[GW (G0W0@PBE)] monoclinic Ti₃SiO₈ (C2/m): calculated bandgap energy = 2.89 eV
[MACE-MPA-0 (machine-learned potential)] monoclinic AlGaIn₃N₅ (Cm) (remark: without LO-TO splitting): highest Γ-point phonon frequency = 631 1/cm